First-principles data

La₂Mg₂Ru in C2/c was studied in DFT-r2SCAN, where its E_f equals -0.17 eV atom⁻¹.